Formula, Symmetry, Case, Functional, Result
wolframite-type magnesium tungsten oxide, P2/c, "Cu_Mg, 12.5% Cu", r²SCAN, net spin magnetisation per cell 1 μ_B; largest local magnetic moment (spin contribution) 0.721 μ_B
HfNbRh6, P-6m2, "Ru_Rh (site 2 of 2), 1 in 18", r²SCAN, cell length a 5.557 Å; c-axis length 4.427 Å; ⟨d⟩ from the doped site to its 12 NNs 2.747 Å; relative change in mean atomic volume 0.062 %